Calculated properties

A C atom (in C8H19MoN2; bonded to N and 3 C; one of 2 alike) of the adsorbed product of the step O-Mo(NtBu)2(NMe2)* → O-MoH(NtBu)2* + MeN=CH2 (earlier: Mo(NtBu)2(NMe2)2 binds at O-H and loses NMe2 as HNMe2) on (101) surface of α-cristobalite SiO2 with a single-silanol density of 4.9 nm⁻² (coverage 0.61 × 10¹⁴ cm⁻²) was studied in PBEsol ΔSCF on r²SCAN+rVV10 geometries (remark: its lab check passed, but had no case like this; the product may have lower forms), where its C 1s core-level binding energy (CLBE, from the surface's pre-adsorption vacuum level, aligned to one measured peak) equals 291.26 eV.